1. gas-phase formation of TiBr2F2 and HBr from TiBr3F and HF by protonolysis: transition-state theory with Eckart tunneling on ωB97M-V//ωB97X-D3(BJ) (remark: this method missed its lab check on rates) log₁₀[k_∞(100 °C)/(cm³ molec⁻¹ s⁻¹)] -17.5, log₁₀[k_∞(200 °C)/(cm³ molec⁻¹ s⁻¹)] -16.6, log₁₀[k_∞(300 °C)/(cm³ molec⁻¹ s⁻¹)] -16.0, log₁₀[k_∞(400 °C)/(cm³ molec⁻¹ s⁻¹)] -15.5
2. gas-phase formation of Ta(OH)3Br2 and HBr from Ta(OH)2Br3 and H2O by protonolysis: transition-state theory with Eckart tunneling on ωB97M-V//ωB97X-D3(BJ) (remark: this method missed its lab check on rates; a lower saddle may exist) log₁₀[k_∞(100 °C)/(cm³ molec⁻¹ s⁻¹)] -13.7, log₁₀[k_∞(200 °C)/(cm³ molec⁻¹ s⁻¹)] -13.8, log₁₀[k_∞(300 °C)/(cm³ molec⁻¹ s⁻¹)] -13.9, log₁₀[k_∞(400 °C)/(cm³ molec⁻¹ s⁻¹)] -13.9
3. the gas-phase ligand exchange NbI5 + SiCl4 → NbClI4 + SiCl3I: transition-state theory with Eckart tunneling on r2SCAN-D4//ωB97X-D3(BJ) (remark: not checked against measurements) log₁₀[k_∞(100 °C)/(cm³ molec⁻¹ s⁻¹)] -30.6, log₁₀[k_∞(200 °C)/(cm³ molec⁻¹ s⁻¹)] -27.5, log₁₀[k_∞(300 °C)/(cm³ molec⁻¹ s⁻¹)] -25.4, log₁₀[k_∞(400 °C)/(cm³ molec⁻¹ s⁻¹)] -23.9
4. the gas-phase protolysis MoOF4 + CH3CH(CH3)OH → MoO(CH3CH(CH3)O)F3 + HF: transition-state theory with Eckart tunneling on PW6B95-D3(BJ)//ωB97X-D3(BJ) (remark: the same calculation in ωB97M-V missed its lab check on rates) log₁₀[k_∞(100 °C)/(cm³ molec⁻¹ s⁻¹)] -15.8, log₁₀[k_∞(200 °C)/(cm³ molec⁻¹ s⁻¹)] -15.6, log₁₀[k_∞(300 °C)/(cm³ molec⁻¹ s⁻¹)] -15.5, log₁₀[k_∞(400 °C)/(cm³ molec⁻¹ s⁻¹)] -15.4
5. O-transfer channel of the gas-phase Ir(CH2CHCH2)(CO)2 + N2O reaction leading to IrO(CH2CHCH2)(CO)2 + N2: transition-state theory with Eckart tunneling on ωB97M-V//ωB97X-D3(BJ) (remark: this method missed its lab check on rates; a far lower saddle may exist) log₁₀[k_∞(100 °C)/(cm³ molec⁻¹ s⁻¹)] -38.2, log₁₀[k_∞(200 °C)/(cm³ molec⁻¹ s⁻¹)] -32.9, log₁₀[k_∞(300 °C)/(cm³ molec⁻¹ s⁻¹)] -29.4, log₁₀[k_∞(400 °C)/(cm³ molec⁻¹ s⁻¹)] -26.9
6. gas-phase reaction Ru(C2H5)Cp(CO)2 + SiH3OH → Ru(OSiH3)Cp(CO)2 + C2H6, second reactant: a molecular model of a lone silanol, in its smallest model; surface modeled: silica: transition-state theory with Eckart tunneling on PW6B95-D3(BJ)//ωB97X-D3(BJ) (remark: not checked against measurements) log₁₀[k_∞(100 °C)/(cm³ molec⁻¹ s⁻¹)] -36.3, log₁₀[k_∞(200 °C)/(cm³ molec⁻¹ s⁻¹)] -31.8, log₁₀[k_∞(300 °C)/(cm³ molec⁻¹ s⁻¹)] -28.9, log₁₀[k_∞(400 °C)/(cm³ molec⁻¹ s⁻¹)] -26.8
7. gas-phase reaction Ni(acac)2 + NH2 → Ni(CH3C(O)CHC(CH2)O)(acac) + NH3, acac: acetylacetonate: transition-state theory with Eckart tunneling on PW6B95-D3(BJ)//ωB97X-D3(BJ) (remark: not checked against measurements; a ground state's spin is unsure) log₁₀[k_∞(100 °C)/(cm³ molec⁻¹ s⁻¹)] -16.2, log₁₀[k_∞(200 °C)/(cm³ molec⁻¹ s⁻¹)] -15.8, log₁₀[k_∞(300 °C)/(cm³ molec⁻¹ s⁻¹)] -15.5, log₁₀[k_∞(400 °C)/(cm³ molec⁻¹ s⁻¹)] -15.2
8. gas-phase formation of Sn(CH3)2Cl2 and CH4 from Sn(CH3)3Cl and HCl by protonolysis: transition-state theory with Eckart tunneling on CCSD(T)//ωB97X-D3(BJ) (remark: the same calculation in ωB97M-V missed its lab check on rates; its basis overbinds saddles with such heavy atoms, so the barrier is probably too low) log₁₀[k_∞(100 °C)/(cm³ molec⁻¹ s⁻¹)] -25.9, log₁₀[k_∞(200 °C)/(cm³ molec⁻¹ s⁻¹)] -23.3, log₁₀[k_∞(300 °C)/(cm³ molec⁻¹ s⁻¹)] -21.5, log₁₀[k_∞(400 °C)/(cm³ molec⁻¹ s⁻¹)] -20.3
9. homogeneous gas reaction WF6 + GeH2 → W(GeH2F)F5 (bond insertion): transition-state theory with Eckart tunneling on PBE0-D3(BJ)//ωB97X-D3(BJ) (ωB97X-V for some structures) (remark: the same calculation in ωB97M-V missed its lab check on rates; may be far slower at low pressure) log₁₀[k_∞(100 °C)/(cm³ molec⁻¹ s⁻¹)] -14.8, log₁₀[k_∞(200 °C)/(cm³ molec⁻¹ s⁻¹)] -14.3, log₁₀[k_∞(300 °C)/(cm³ molec⁻¹ s⁻¹)] -14.0, log₁₀[k_∞(400 °C)/(cm³ molec⁻¹ s⁻¹)] -13.8
10. vapor-phase conversion of Mo(CH2CHCHCH2)2 into MoH(CH2CHCHCH2)2(OH) via H2O oxidative addition: transition-state theory with Eckart tunneling on PBE0-D3(BJ)//ωB97X-D3(BJ) (remark: the same calculation in ωB97M-V missed its lab check on rates; needs a change of spin, so may be far slower; another path, which needs no crossing of spins, may set the rate; may be far slower at low pressure) base-10 logarithm of the bimolecular rate constant in cm³ molecule⁻¹ s⁻¹ for the singlet path at 100 °C in the high-pressure limit -23.5, base-10 logarithm of the bimolecular rate constant in cm³ molecule⁻¹ s⁻¹ for the singlet path at 200 °C in the high-pressure limit -21.7, base-10 logarithm of the bimolecular rate constant in cm³ molecule⁻¹ s⁻¹ for the singlet path at 300 °C in the high-pressure limit -20.5, base-10 logarithm of the bimolecular rate constant in cm³ molecule⁻¹ s⁻¹ for the singlet path at 400 °C in the high-pressure limit -19.5
11. gas-phase ligand-exchange reaction TiHI3 + SiH4 → TiH2I2 + SiH3I: transition-state theory with Eckart tunneling on CCSD(T)//ωB97X-D3(BJ) (remark: not checked against measurements; its basis overbinds saddles with such heavy atoms, so the barrier is probably too low) log₁₀[k_∞(100 °C)/(cm³ molec⁻¹ s⁻¹)] -26.3, log₁₀[k_∞(200 °C)/(cm³ molec⁻¹ s⁻¹)] -22.6, log₁₀[k_∞(300 °C)/(cm³ molec⁻¹ s⁻¹)] -20.9, log₁₀[k_∞(400 °C)/(cm³ molec⁻¹ s⁻¹)] -19.8
12. gas-phase formation of Ta(CH3O)3Cl2 and CH4 from Ta(CH3O)2(CH3)Cl2 and CH3OH by protonolysis: transition-state theory with Eckart tunneling on PW6B95-D3(BJ)//ωB97X-D3(BJ) (remark: the same calculation in ωB97M-V missed its lab check on rates) log₁₀[k_∞(100 °C)/(cm³ molec⁻¹ s⁻¹)] -16.3, log₁₀[k_∞(200 °C)/(cm³ molec⁻¹ s⁻¹)] -16.1, log₁₀[k_∞(300 °C)/(cm³ molec⁻¹ s⁻¹)] -15.9, log₁₀[k_∞(400 °C)/(cm³ molec⁻¹ s⁻¹)] -15.7
13. vapor-phase conversion of Ir(CH2CHCH2)(CO)2 into IrH(CH2CHCH2)I(CO)2 via HI oxidative addition: transition-state theory with Eckart tunneling on ωB97M-V//ωB97X-D3(BJ) (remark: this method missed its lab check on rates; overstated, as the saddle lies below the reactants; may be far slower at low pressure) log₁₀[k_∞(100 °C)/(cm³ molec⁻¹ s⁻¹)] -12.5, log₁₀[k_∞(200 °C)/(cm³ molec⁻¹ s⁻¹)] -12.8, log₁₀[k_∞(300 °C)/(cm³ molec⁻¹ s⁻¹)] -13.0, log₁₀[k_∞(400 °C)/(cm³ molec⁻¹ s⁻¹)] -13.1
14. the gas-phase protolysis HfCl4 + (CH3)2NNH2 → Hf(CH3N(CH3)NH)Cl3 + HCl: transition-state theory with Eckart tunneling on PBE0-D3(BJ)//ωB97X-D3(BJ) (remark: the same calculation in ωB97M-V missed its lab check on rates) log₁₀[k_∞(100 °C)/(cm³ molec⁻¹ s⁻¹)] -16.6, log₁₀[k_∞(200 °C)/(cm³ molec⁻¹ s⁻¹)] -16.3, log₁₀[k_∞(300 °C)/(cm³ molec⁻¹ s⁻¹)] -16.0, log₁₀[k_∞(400 °C)/(cm³ molec⁻¹ s⁻¹)] -15.7
15. gas-phase ligand-exchange reaction SiH2I2 + BCl3 → SiHClI2 + BHCl2: transition-state theory with Eckart tunneling on PBE0-D3(BJ)//ωB97X-D3(BJ) (remark: not checked against measurements) log₁₀[k_∞(100 °C)/(cm³ molec⁻¹ s⁻¹)] -25.9, log₁₀[k_∞(200 °C)/(cm³ molec⁻¹ s⁻¹)] -23.6, log₁₀[k_∞(300 °C)/(cm³ molec⁻¹ s⁻¹)] -22.1, log₁₀[k_∞(400 °C)/(cm³ molec⁻¹ s⁻¹)] -21.0
16. homogeneous gas reaction CoCl2 + SiF2 → Co(SiClF2)Cl (bond insertion): transition-state theory with Eckart tunneling on ωB97M-V//ωB97X-D3(BJ) (remark: this method missed its lab check on rates; in ωB97M-V at 300 °C it's limited by collisions, so only an upper bound; overstated, as the saddle lies below the reactants; may be far slower at low pressure) log₁₀[k_∞(100 °C)/(cm³ molec⁻¹ s⁻¹)] -9.5, log₁₀[k_∞(200 °C)/(cm³ molec⁻¹ s⁻¹)] -9.4, log₁₀[k_∞(300 °C)/(cm³ molec⁻¹ s⁻¹)] -9.4, log₁₀[k_∞(400 °C)/(cm³ molec⁻¹ s⁻¹)] -9.4
17. the gas-phase abstraction GeH4 + CF3 → GeH3 + CHF3: transition-state theory with Eckart tunneling on PBE0-D3(BJ)//ωB97X-D3(BJ) log₁₀[k_∞(100 °C)/(cm³ molec⁻¹ s⁻¹)] -12.7, log₁₀[k_∞(200 °C)/(cm³ molec⁻¹ s⁻¹)] -12.6, log₁₀[k_∞(300 °C)/(cm³ molec⁻¹ s⁻¹)] -12.5, log₁₀[k_∞(400 °C)/(cm³ molec⁻¹ s⁻¹)] -12.4
18. the gas-phase protolysis Pt(CH3)2(cod) + H2O2 → Pt(CH3)(OOH)(cod) + CH4, cod: 1,5-cyclooctadiene: transition-state theory with Eckart tunneling on PBE0-D3(BJ)//ωB97X-D3(BJ) (remark: the same calculation in ωB97M-V missed its lab check on rates) log₁₀[k_∞(100 °C)/(cm³ molec⁻¹ s⁻¹)] -28.8, log₁₀[k_∞(200 °C)/(cm³ molec⁻¹ s⁻¹)] -25.9, log₁₀[k_∞(300 °C)/(cm³ molec⁻¹ s⁻¹)] -23.9, log₁₀[k_∞(400 °C)/(cm³ molec⁻¹ s⁻¹)] -22.5
19. gas-phase ligand-exchange reaction TaHI4 + AlH3 → TaH2I3 + AlH2I: transition-state theory with Eckart tunneling on ωB97M-V//ωB97X-D3(BJ) (remark: not checked against measurements; in ωB97M-V at 300 °C it's limited by collisions, so only an upper bound; overstated, as the saddle lies below the reactants) log₁₀[k_∞(100 °C)/(cm³ molec⁻¹ s⁻¹)] -9.4, log₁₀[k_∞(200 °C)/(cm³ molec⁻¹ s⁻¹)] -9.3, log₁₀[k_∞(300 °C)/(cm³ molec⁻¹ s⁻¹)] -9.3, log₁₀[k_∞(400 °C)/(cm³ molec⁻¹ s⁻¹)] -9.3
20. the gas-phase protolysis Nb((CH3)3CN)(N(CH3)2)3 + (CH3)3CNH2 → Nb((CH3)3CNH)((CH3)3CN)(N(CH3)2)2 + HN(CH3)2: transition-state theory with Eckart tunneling on ωB97M-V//ωB97X-D3(BJ) (remark: this method missed its lab check on rates) log₁₀[k_∞(100 °C)/(cm³ molec⁻¹ s⁻¹)] -18.6, log₁₀[k_∞(200 °C)/(cm³ molec⁻¹ s⁻¹)] -18.2, log₁₀[k_∞(300 °C)/(cm³ molec⁻¹ s⁻¹)] -17.9, log₁₀[k_∞(400 °C)/(cm³ molec⁻¹ s⁻¹)] -17.6
21. the gas-phase insertion SiH(N(CH3)2)3 + SiF2 → CH3N(CH3)Si(N(CH3)2)(SiHF2)N(CH3)CH3: transition-state theory with Eckart tunneling on PW6B95-D3(BJ)//ωB97X-D3(BJ) (remark: the same calculation in ωB97M-V missed its lab check on rates; may be far slower at low pressure) log₁₀[k_∞(100 °C)/(cm³ molec⁻¹ s⁻¹)] -23.8, log₁₀[k_∞(200 °C)/(cm³ molec⁻¹ s⁻¹)] -21.9, log₁₀[k_∞(300 °C)/(cm³ molec⁻¹ s⁻¹)] -20.6, log₁₀[k_∞(400 °C)/(cm³ molec⁻¹ s⁻¹)] -19.7
22. the gas-phase protolysis WO(CH3O)F3 + CH3OH → WO(CH3O)2F2 + HF: transition-state theory with Eckart tunneling on r2SCAN-D4//ωB97X-D3(BJ) (remark: the same calculation in ωB97M-V missed its lab check on rates; overstated, as the saddle lies below the reactants) log₁₀[k_∞(100 °C)/(cm³ molec⁻¹ s⁻¹)] -13.5, log₁₀[k_∞(200 °C)/(cm³ molec⁻¹ s⁻¹)] -13.8, log₁₀[k_∞(300 °C)/(cm³ molec⁻¹ s⁻¹)] -14.0, log₁₀[k_∞(400 °C)/(cm³ molec⁻¹ s⁻¹)] -14.1
23. gas-phase ligand-exchange reaction HfH3(CH3O) + AlH3 → HfH4 + AlH2(CH3O): transition-state theory with Eckart tunneling on PBE0-D3(BJ)//ωB97X-D3(BJ) (remark: not checked against measurements; in ωB97M-V at 300 °C it's limited by the products' separation, so only an upper bound; overstated, as the saddle lies below the reactants; the pair may be trapped as a complex) log₁₀[k_∞(100 °C)/(cm³ molec⁻¹ s⁻¹)] -21.8, log₁₀[k_∞(200 °C)/(cm³ molec⁻¹ s⁻¹)] -19.1, log₁₀[k_∞(300 °C)/(cm³ molec⁻¹ s⁻¹)] -17.3, log₁₀[k_∞(400 °C)/(cm³ molec⁻¹ s⁻¹)] -16.1
24. vapor-phase conversion of B(CH3)3 and CH3 into B(CH2)(CH3)2 and CH4 by an abstraction mechanism: transition-state theory with Eckart tunneling on PW6B95-D3(BJ)//ωB97X-D3(BJ) log₁₀[k_∞(100 °C)/(cm³ molec⁻¹ s⁻¹)] -16.4, log₁₀[k_∞(200 °C)/(cm³ molec⁻¹ s⁻¹)] -15.7, log₁₀[k_∞(300 °C)/(cm³ molec⁻¹ s⁻¹)] -15.2, log₁₀[k_∞(400 °C)/(cm³ molec⁻¹ s⁻¹)] -14.8
25. gas-phase ligand-exchange reaction GaF3 + SiCl(CH3)3 → GaClF2 + SiF(CH3)3: transition-state theory with Eckart tunneling on PBE0-D3(BJ)//ωB97X-D3(BJ) (remark: not checked against measurements; overstated, as the saddle lies below the reactants) log₁₀[k_∞(100 °C)/(cm³ molec⁻¹ s⁻¹)] -11.0, log₁₀[k_∞(200 °C)/(cm³ molec⁻¹ s⁻¹)] -11.8, log₁₀[k_∞(300 °C)/(cm³ molec⁻¹ s⁻¹)] -12.2, log₁₀[k_∞(400 °C)/(cm³ molec⁻¹ s⁻¹)] -12.6
26. gas-phase reaction between Al(C2H5)3 and atomic O yielding Al(CH3CH)(C2H5)2 and OH by abstraction: transition-state theory with Eckart tunneling on PBE0-D3(BJ)//ωB97X-D3(BJ) (remark: in ωB97M-V at 300 °C it's limited by collisions, so only an upper bound; overstated, as the saddle lies below the reactants; the pair may be trapped as a complex) log₁₀[k_∞(100 °C)/(cm³ molec⁻¹ s⁻¹)] -9.2, log₁₀[k_∞(200 °C)/(cm³ molec⁻¹ s⁻¹)] -9.2, log₁₀[k_∞(300 °C)/(cm³ molec⁻¹ s⁻¹)] -9.1, log₁₀[k_∞(400 °C)/(cm³ molec⁻¹ s⁻¹)] -9.1
27. gas-phase formation of Ti(CH3O)2Cl2 and HCl from Ti(CH3O)Cl3 and CH3OH by protonolysis: transition-state theory with Eckart tunneling on ωB97M-V//ωB97X-D3(BJ) (remark: this method missed its lab check on rates) log₁₀[k_∞(100 °C)/(cm³ molec⁻¹ s⁻¹)] -17.1, log₁₀[k_∞(200 °C)/(cm³ molec⁻¹ s⁻¹)] -16.5, log₁₀[k_∞(300 °C)/(cm³ molec⁻¹ s⁻¹)] -16.0, log₁₀[k_∞(400 °C)/(cm³ molec⁻¹ s⁻¹)] -15.7
28. the gas-phase protolysis Ir(EtCp)(CO)2 + N2H4 → Ir(NH2NH)(CO)2 + EtCpH, EtCpH: 1-ethylcyclopentadiene: transition-state theory with Eckart tunneling on PBE0-D3(BJ)//ωB97X-D3(BJ) (remark: the same calculation in ωB97M-V missed its lab check on rates) log₁₀[k_∞(100 °C)/(cm³ molec⁻¹ s⁻¹)] -28.7, log₁₀[k_∞(200 °C)/(cm³ molec⁻¹ s⁻¹)] -25.8, log₁₀[k_∞(300 °C)/(cm³ molec⁻¹ s⁻¹)] -23.8, log₁₀[k_∞(400 °C)/(cm³ molec⁻¹ s⁻¹)] -22.4
29. the gas-phase protolysis TiF4 + CH3SH → Ti(CH3S)F3 + HF: transition-state theory with Eckart tunneling on CCSD(T)//ωB97X-D3(BJ) (remark: the same calculation in ωB97M-V missed its lab check on rates; its basis overbinds saddles with such heavy atoms, so the barrier is probably too low) log₁₀[k_∞(100 °C)/(cm³ molec⁻¹ s⁻¹)] -24.2, log₁₀[k_∞(200 °C)/(cm³ molec⁻¹ s⁻¹)] -22.0, log₁₀[k_∞(300 °C)/(cm³ molec⁻¹ s⁻¹)] -20.5, log₁₀[k_∞(400 °C)/(cm³ molec⁻¹ s⁻¹)] -19.4
30. gas-phase formation of W(CH3O)2F4 and HF from W(CH3O)F5 and CH3OH by protonolysis: transition-state theory with Eckart tunneling on r2SCAN-D4//ωB97X-D3(BJ) (remark: the same calculation in ωB97M-V missed its lab check on rates) log₁₀[k_∞(100 °C)/(cm³ molec⁻¹ s⁻¹)] -21.7, log₁₀[k_∞(200 °C)/(cm³ molec⁻¹ s⁻¹)] -20.4, log₁₀[k_∞(300 °C)/(cm³ molec⁻¹ s⁻¹)] -19.5, log₁₀[k_∞(400 °C)/(cm³ molec⁻¹ s⁻¹)] -18.8
31. gas-phase ligand-exchange reaction Al(CH3)2Cl + SiH(CH3)3 → AlH(CH3)Cl + Si(CH3)4: transition-state theory with Eckart tunneling on PBE0-D3(BJ)//ωB97X-D3(BJ) (remark: not checked against measurements) log₁₀[k_∞(100 °C)/(cm³ molec⁻¹ s⁻¹)] -27.5, log₁₀[k_∞(200 °C)/(cm³ molec⁻¹ s⁻¹)] -25.0, log₁₀[k_∞(300 °C)/(cm³ molec⁻¹ s⁻¹)] -23.3, log₁₀[k_∞(400 °C)/(cm³ molec⁻¹ s⁻¹)] -22.1
32. the gas-phase reaction WCl5 + Si(NH2)(OSiH3)3 → W(NHSi(OSiH3)3)Cl4 + HCl, second reactant: a molecular model of an amino group on oxide; surface modeled: silicon oxynitride: transition-state theory with Eckart tunneling on ωB97M-V//ωB97X-D3(BJ) (remark: not checked against measurements; strong spin-orbit coupling is left out) log₁₀[k_∞(100 °C)/(cm³ molec⁻¹ s⁻¹)] -17.4, log₁₀[k_∞(200 °C)/(cm³ molec⁻¹ s⁻¹)] -17.3, log₁₀[k_∞(300 °C)/(cm³ molec⁻¹ s⁻¹)] -17.2, log₁₀[k_∞(400 °C)/(cm³ molec⁻¹ s⁻¹)] -17.1